First-principles data

formula  space group  case  method  remark  result
the Al adatom on Al-terminated D019 Al3Y(10-11)  -  ideal cut, lowest-energy termination  RPBE  the same calculation in r2SCAN missed its lab check on pure metals' adatoms; this ideal face wouldn't be stable in equilibrium  activation energy for migration along [010] 0.76 eV; migration energy E<sub>m</sub> for motion across [010] 0.76 eV
diffusion of the interstitial C along the Σ5 (210)[001] symmetric tilt grain boundary in L12 Al3Sc  -  -  DFT (PBEsol)  not checked against measurements  migration energy barrier in the [001] direction 1.19 eV; migration energy barrier in the [1-20] direction 1.16 eV; lowest activation energy for migration along the boundary minus that in the bulk -0.75 eV; migration barrier in the easiest direction minus the bulk's, plus the segregation energy -1.09 eV
cubic tantalum(IV) carbide  Fm-3m, cubic  Pt diffusion by exchange with a vacancy, occupying the C lattice site, associated with a missing C atom  RPBE on r2SCAN geometries  not checked against measurements; activation energies built on it missed their lab check  barrier to long-range 3D migration 3.15 eV; highest saddle-point energy for solute jumps, relative to the most stable solute–vacancy pair 2.64 eV
adatom of aluminum on the P21/m AuAl(10-1) surface with a top layer of both aluminum and gold  -  ideal bulk cut, most stable termination, unit cell with β = 92°  RPBE  the same calculation in r2SCAN missed its lab check on pure metals' adatoms; may depend on the cell's size; this ideal face wouldn't be stable in equilibrium  activation energy for migration along [010] 0.11 eV
diffusion of the pair of substitutional Cu and a vacancy on N sites along the Σ3 (112)[1-10] symmetric tilt grain boundary in rock-salt TiN  -  -  RPBE  not checked against measurements; a path might leave an antisite behind  migration energy barrier in the [11-1] direction 4.55 eV; lowest activation energy for migration along the boundary minus that in the bulk -0.14 eV; migration barrier in the easiest direction minus the bulk's, plus the segregation energy -3.92 eV
Nb  Im-3m  W migration by the vacancy mechanism, path: the lowest for long-range travel, on Nb's site, paired with a vacancy of Nb  RPBE  an unconfirmed saddle  diffusion barrier 1.29 eV
fluorite-type cobalt disilicide  Fm-3m, cubic  vacancy-assisted diffusion of substitutional W on Co sites, path: the lowest for long-range travel  DFT (PBEsol)  not checked against measurements  diffusion barrier 2.58 eV; migration volume ΔV<sub>m</sub> = ∂E<sub>m</sub>/∂P 4.9 Å³; minimum ∂E<sub>m</sub>/∂ε<sub>biax</sub> over orientations, (001) plane, tensile strain positive -170 meV/%; highest slope of migration energy vs. tensile biaxial strain in the (001) plane among hop orientations 101 meV/%; lowest (signed) strain coefficient of the migration energy among orientations, under uniaxial tension along [100] -106 meV/%; max. dE_m/dε over orientations (uniaxial stress ∥ [100], tensile ε > 0) 62 meV/%
Al self-interstitial diffusion along the Σ5(310)[001] symmetric tilt grain boundary of CsCl-type IrAl  -  -  DFT (PBEsol)  not checked against measurements  migration energy barrier in the [001] direction 1.28 eV
hexagonal tantalum diboride  P6/mmm, hexagonal  Cu diffusion by exchange with a vacancy, occupying the Ta lattice site, associated with a missing Ta atom  RPBE on r2SCAN geometries  not checked against measurements; activation energies built on it missed their lab check  activation energy for migration within the (001) plane 5.07 eV; E<sub>m</sub> (3D), upper bound 7.63 eV; highest saddle-point energy for solute jumps, relative to the most stable solute–vacancy pair 5.07 eV
tetragonal TiAlN<sub>2</sub>  I4<sub>1</sub>/amd, tetragonal  diffusion of interstitial Zn, alloy with ordered site occupancies  DFT (r2SCAN)  not checked against measurements  barrier to long-range 3D migration 0.71 eV; formation energy of the highest transition state for Zn migration, referenced to bulk Zn 10.43 eV
Ti2CN  I41/amd  Co migration by the vacancy mechanism, an ordered alloy, on Ti's site, paired with a vacancy of Ti  optB86b-vdW on r2SCAN geometries  not checked against measurements; activation energies built on it missed their lab check  barrier to long-range 3D migration 3.67 eV; highest saddle-point energy for solute jumps, relative to the most stable solute–vacancy pair 2.07 eV
diffusion of the Si vacancy along the (103)[010] symmetric tilt grain boundary in C11b WSi2  -  -  DFT (r2SCAN)  not checked against measurements  migration energy barrier in the [010] direction 1.18 eV; migration energy barrier in the [-301] direction 1.72 eV; lowest activation energy for migration along the boundary minus that in the bulk 0.50 eV; migration barrier in the easiest direction minus the bulk's, plus the segregation energy -1.22 eV
cubic ruthenium monoaluminide  Pm-3m, cubic  Mg diffusion by exchange with a vacancy, occupying the Ru lattice site, associated with a missing Ru atom  DFT (r2SCAN)  not checked against measurements; an upper bound; activation energies built on it missed their lab check  barrier to long-range 3D migration 2.30 eV; highest saddle-point energy for solute jumps, relative to the most stable solute–vacancy pair 1.63 eV
alpha-aluminum(III) oxide  -  diffusion of interstitial F, path: the lowest for long-range travel, charge -1  DFT (PBEsol)  not checked against measurements  diffusion barrier 2.23 eV; migration volume ΔV<sub>m</sub> = ∂E<sub>m</sub>/∂P 3.1 Å³; rate of change of the diffusion barrier with equibiaxial tensile strain in the (001) plane -46 meV/%; lowest (signed) strain coefficient of the migration energy among orientations, under uniaxial tension along [100] -21 meV/%; max. dE_m/dε over orientations (uniaxial stress ∥ [100], tensile ε > 0) -14 meV/%
adsorbed Si atom on the mixed Si–V termination of C40-type VSi<sub>2</sub>(0001)  -  surface reconstruction not considered  RPBE  the same calculation in r2SCAN missed its lab check on pure metals' adatoms; uses lower magnetic states in which it wasn't relaxed; this ideal face wouldn't be stable in equilibrium; the path runs obliquely to this direction  hopping barrier in the slower of two perpendicular in-plane directions 0.60 eV; activation barrier for surface hopping along the faster of two axes at right angles 0.60 eV
diffusion of the Al interstitial or interstitialcy along the Σ19 (331)[1-10] symmetric tilt grain boundary in diamond-cubic Si  -  in the +1 charge state  DFT (r2SCAN)  not checked against measurements; no finite-size charge correction  migration energy barrier in the [1-10] direction 0.62 eV; migration energy barrier in the [11-6] direction 1.92 eV